Calculated properties

RbAuZnS2 [C2/m], Br substituting for S, 1 in 12 by DFT-PBEsol -> net magnetic moment of the simulation cell (spin only) 1 μ_B, maximum atom-resolved spin moment 0.172 μ_B
Fe12SrO19 [P6_3/mmc], V_O^0 (site 5 of 5), 64 atoms/cell by DFT-HSE06 (remark: doubtful: the run may have ended in a false, metastable or unconverged electronic or spin state) -> net magnetic moment of the simulation cell (spin only) 114 μ_B, maximum atom-resolved spin moment 4.205 μ_B
SnSr2Se4 [Ama2], P_Se (4-fold site), 1/16 substitution by WC -> net magnetic moment of the simulation cell (spin only) 1 μ_B, maximum atom-resolved spin moment 0.457 μ_B
Y2Si2O7 [P21/m], W substituting for Y, 1 in 8 by optB88-vdW -> net magnetic moment of the simulation cell (spin only) 3 μ_B, maximum atom-resolved spin moment 2.451 μ_B
NaCa2AgBr6 [R3], Lu substituting for Ca (site 1 of 2), 1 in 6 by PBEsol+D3(BJ) (remark: doubtful: the moment doesn't fit the electron count, so bands are partly filled on this k-mesh) -> net magnetic moment of the simulation cell (spin only) 0.778 μ_B, maximum atom-resolved spin moment 0.167 μ_B
ilmenite SnZnO3, Y_Sn, 1/8 substitution by DFT-r2SCAN -> net magnetic moment of the simulation cell (spin only) 1 μ_B, maximum atom-resolved spin moment 0.100 μ_B
cubic perovskite SrSiO3, Rh_Si, 1/8 substitution by DFT-HSE06 -> net magnetic moment of the simulation cell (spin only) 1 μ_B, maximum atom-resolved spin moment 0.590 μ_B
tetragonal HfSrO3 [I4/mcm], Rb_Sr, 1/8 substitution by DFT-PBEsol (remark: doubtful) -> net magnetic moment of the simulation cell (spin only) 0.162 μ_B, maximum atom-resolved spin moment 0.010 μ_B